Q: What does r2SCAN give for La2AlLuO6 [Pm]?
A: The electron band mass is 0.53 m_0.

Task: estimate the PBE result for silver cadmium vanadium oxide (AgCdVO$_{4}$) [Pnma, orthorhombic] (uniaxial [001] strain of -3.6%).
Answer: electron band mass 0.95 m_0

Task: estimate the mBJ result for ordered Ge$_{1.5}$Si$_{1.5}$N$_{4}$ [Pm, monoclinic] (-2% (001) biaxial strain).
Answer: electron band mass 0.40 m_0

Q: What does LDA give for KRbPb2O3 [R-3m]?
A: The electron band mass is 0.29 m_0.

Task: estimate the PBE result for InGaScAlO$_{6}$ [R3, rhombohedral].
Answer: electron band mass 0.34 m_0

Q: What does r2SCAN give for calcium cadmium beryllium sulfide (CaCdBe$_{6}$S$_{8}$) [P$\bar{4}$2m, tetragonal]?
A: The electron band mass is 0.56 m_0.

Q: What does PBEsol give for strontium barium zirconium oxide (SrBaZr$_{2}$O$_{6}$) [P4/mmm, tetragonal]?
A: The electron band mass is 0.48 m_0.

Task: estimate the AM05 result for AuCa2N [Fm-3m] (external pressure of 5 GPa) (remark: doubtful: the gap is so narrow that the bands may be inverted).
Answer: electron band mass 0.13 m_0

Q: What does r2SCAN+rVV10 give for barium strontium zirconium oxide (BaSr$_{2}$Zr$_{3}$O$_{9}$) [P4/mmm, tetragonal]?
A: The electron band mass is 0.51 m_0.

Q: What does PW91 give for potassium thallium chloride (KTlCl$_{2}$) [P$\bar{3}$m1, trigonal]?
A: The electron band mass is 0.45 m_0.

Q: What does r2SCAN give for hexagonal YAlO$_{3}$ [P6$_{3}$/mmc, hexagonal] (uniaxial [1$\bar{1}$00] strain of -2.4%)?
A: The electron band mass is 0.42 m_0.

Q: What does LDA give for cadmium tin oxide (CdSnO$_{2}$) [P4/nmm, tetragonal] (under 1 GPa)?
A: The electron band mass is 0.61 m_0.

Task: estimate the r2SCAN result for ordered Sb$_{2}$S$_{1.5}$Se$_{1.5}$ [P2/m, monoclinic] (remark: doubtful: the gap is so narrow that the bands may be inverted).
Answer: electron band mass 0.17 m_0

Q: What does r2SCAN give for ZnSiN$_{2}$ [R3m, rhombohedral] (under 5 GPa)?
A: The electron band mass is 0.27 m_0.

Q: What does mBJ give for magnesium lanthanum scandium oxide (MgLaScO$_{4}$) [I4mm, tetragonal] (in the MgLaLuO$_{4}$ lattice)?
A: The electron band mass is 1.19 m_0.

Task: estimate the PBEsol result for GeSi5N8 [Pm] (-1% uniaxial strain along [010]).
Answer: electron band mass 0.75 m_0